First-principles data

Calculations on the lead aluminum hafnium oxide PbAl2HfO6 (I-42m, tetragonal) with DFT-PBEsol yield a calculated E_g of 2.3 eV.
Calculations on the platinum nickel germanide PtNiGe2 (Pmc2_1, orthorhombic) (-2.4% biaxial strain in the (001) plane) with LAK yield a calculated E_g of 0.0 eV.
With rSCAN, we obtain for the tungsten sulfide WS3 (P6/mmm, hexagonal) a mean density of states in a window of roughly ±0.4 eV centred on E_F of 0.513 states/eV per atom.
With DFT-PBEsol, we obtain for the potassium palladium carbide K2PdC2 (P-3m1, trigonal) (-2.25% biaxial strain in the (10-10) plane) an E(ε) − E(0) of 12.95 meV per atom and a mean in-plane normal stress in the tension-positive convention of -3.547 GPa.
Calculations on the barium strontium zirconium oxide BaSrZr2O6 (Pmm2, orthorhombic) with PET-MAD-S 1.6+D3(BJ) (machine-learned potential) yield a cell volume per atom of 14 Å3/atom.
With DFT-PBE, we obtain for I1 K3 S1 (R3, rhombohedral) an elastic stiffness c13 of 8.80 GPa, an elastic stiffness c33 of 14.62 GPa, an elastic stiffness c44 of 7.63 GPa, a Hill-averaged Poisson ratio of 0.287, a polycrystalline longitudinal sound velocity of 2.864 km s⁻¹ and a polycrystalline transverse sound velocity of 1.566 km s⁻¹.
With DFT-PBEsol, we obtain for the manganese copper telluride MnCuTe2 (P-3m1, trigonal) a magnetization M of 0.9 μB per atom.
Calculations on Ge1 Hf1 O8 Si2 (P3m1, trigonal) (at 3 GPa) with DFT-r2SCAN yield a hole eff. mass (directional harmonic avg.) of 1.726 m_0.
Calculations on Al1 As2 B3 N2 (Pmm2, orthorhombic) with rev-vdW-DF2 yield an E_f of 0.0 eV per atom.
Calculations on Al2 As1 P1 (Pmn2_1, orthorhombic) with DFT (LDA) yield a minimum optical phonon frequency ω_min at the Γ point (imaginary modes negative) of 87.78 cm^-1.
With DFT-PBEsol, we obtain for an isolated sheet of Mo1 S1 Se1 (+1% biaxial strain in its plane) an ionization energy of 5.7 eV.
With DFT-PBE, we obtain for intermetallic TiTaNbCo9 (Amm2, orthorhombic) (-4.5% uniaxial strain along [001], other dimensions held) (remark: doubtful: the average over energy may be far from the value at the Fermi level itself, and can even change the other way) a mean density of states in a window of roughly ±0.4 eV centred on E_F of 1.142 states/eV per atom.